Q: What does SevenNet-l3i5+D3(BJ) (machine-learned potential) give for LiAg7O4 [C2/m] (remark: doubtful: it relaxed to a cell whose proportions differ from the given one's by over 8%)?
A: The cell volume per atom is 17.2 Å³ per atom.